[r²SCAN on HSE06 geometries] diamond cubic Si in Fd-3m, In on Si's site next to a vacancy of Si, charge -1, spin 1, about D3d symmetry, nucleus: In with 6 Si at 2.83 to 2.85 Å, part of the defect, 2.83 Å from the atom with the most spin: net spin on the atom (in its Voronoi cell) = -0.020 electrons